1. hydroxylated m-HfO2(001) (7.6 bridging OH nm⁻²) after exchange of 3.8 OH nm⁻² for F, surface area of 1.05 nm² per cell: r²SCAN+rVV10 avg. Bader partial charge prior to modification, surface Hf binding 1 added F 2.71 e, avg. Bader partial charge, surface Hf carrying 1 added F, after modification 2.72 e, mean Hf–O back-bond length before modification, for back bonds that stay intact, surface Hf bonded to 1 of the added F 2.123 Å, average length of the unbroken Hf–O back bonds after surface modification, for surface Hf atoms with 1 added F attached 2.121 Å